First-principles data

Within the Bethe-Salpeter equation (on r²SCAN's bands, from HSE06's gap), Ba3In(BO3)3 [R-3] (gap: HSE06) is found to have a first optically allowed excitonic transition energy (using the HSE06 bandgap) of 4.89 eV.